Calculated properties

Q: What does LDA give for (Mg, Nb)-codoped w-GaN with Mg on 16.7% and Nb on 8.33% of cation sites (zero pressure, one Ga36Mg8Nb4N48 SQS, single-domain state) (remark: not checked against measurements)?
A: The stiffness coefficient C11 is 307 GPa, the stiffness coefficient C12 is 132 GPa, the stiffness coefficient C13 is 106 GPa, the stiffness coefficient C33 is 310 GPa and the stiffness coefficient C44 is 79 GPa.

Q: What does ωB97M-V//ωB97X-D3(BJ) give for removal of one neutral fluorine atom from gaseous CF3I⁻ to leave CF2I⁻ (remark: not checked against measurements)?
A: The E_diss at 0 K is 3.81 eV.

Task: estimate the r2SCAN+rVV10 result for Lu-doped wurtzite Al0.83Sc0.17N with Lu on 4.17% of cation sites (zero pressure, one Al38Sc8Lu2N48 SQS, single-domain state).
Answer: clamped-ion piezoelectric stress constant e33 -0.50 C/m², internal-strain part of the piezoelectric stress constant e33 2.47 C/m² and C33 (clamped-ion) 402 GPa

Q: What does r²SCAN give for NiAl in Pm-3m (tensile axis ∥ [100], all other σ_ij = 0)?
A: The ΔV/V_0 at 15% tensile strain is 2.6 %, the ΔV/V_0 at 17.5% tensile strain is 3.1 %, the ΔV/V_0 at 20% tensile strain is 3.6 %, the ΔV/V_0 at 22.5% tensile strain is 4.0 %, the ΔV/V_0 at 25% tensile strain is 4.6 % and the ΔV/V_0 at 27.5% tensile strain is 5.4 %.

Task: estimate the PBEsol on HSE06 geometries result for the Li interstitial (Li_i) in m-HfO2 (charge 0, spin 1/2, about C1 symmetry, nucleus: Hf with 7 O at 2.05 to 2.26 Å, 5.62 Å from the atom with the most spin) (remark: hardly checked against measurements for such a metal; this charge is never the stable one; the orbital term is left out, and may be large; the isotropic part lacks core polarization).
Answer: A_iso(¹⁷⁷Hf) 17.4 MHz and dipolar ¹⁷⁷Hf hyperfine coupling constant T (A∥ = a_iso + 2T) -0.53 MHz

Q: What does r2SCAN + T-matrix and Boltzmann transport give for substitutional O on the As site (OAs) in zinc blende GaAs in F-43m (1×10²⁰ cm⁻³ of defects in the +1 charge state, neglecting phonon-carrier scattering) (remark: this method missed its lab check on dopants that give free carriers)?
A: The lattice thermal conductivity at 300 K with defect scattering from the mass difference only is 36.6 W/m·K.

Q: What does PBE0-D3(BJ)/SMD//B3LYP-D4 give for the aqueous cleavage of the Si-O bond of Si(OH)-O at a corner of the prism Si6O9, on the edge between its two triangles, whose other corners bear H (a cluster model of SiO2) by HF with H3O⁺ (3 additional explicit water molecules, 1 M preassociated etchant, alternative associative pathway, not the lowest path found) (remark: this method missed its lab check)?
A: The Δ‡G at 25 °C (greatest increase from the reactants or any preceding local minimum) is 75.1 kJ mol⁻¹.

Q: What does HSE06 on r2SCAN geometries give for an O atom (bonded to 1 In, 1 Ga and 1 Zn at 1.89 to 2.05 Å) in amorphous In-Ga-Zn oxide (In:Ga:Zn = 2:2:1) (defect-free, quenched sample 8) (remark: such values missed their lab check; a learned potential made the glass)?
A: The ¹⁷O quadrupole coupling constant (C_Q) is 4.37 MHz.